compound & symmetry & functional & lowest ω_opt(Γ) (< 0 if imaginary) [cm⁻¹] \\
\hline
La₃Pt & #194 & PET-OMat-S (machine-learned potential) & -67.41 \\